Calculated properties

defect chalcopyrite CdGa2Se4 in I-4
functional: HSE06
calculated least direct gap: 2.40 eV
calculated band gap with spin-orbit coupling: 2.25 eV
experiment: smallest direct gap 2.41 eV (optical absorption), band gap 2.43 eV (defect chalcopyrite, 298 K)

Ti7YSi8O28 in C2, monoclinic
functional: HSE06
volume: 11 Å³ per atom

tungsten hexaazide (W(N3)6) in P-3, trigonal, (10-12)-oriented surface
functional: r2SCAN+rVV10
remark: perhaps lowered by a distortion
surface energy: 0.1 J/m²

Ni6MoNb in Pmm2, orthorhombic
functional: r2SCAN
density: 9.53 g/cm³
energy above competing phases: -3 meV/atom
cohesive energy: 5.17 eV/atom
states at Fermi level: 0.67 per eV per atom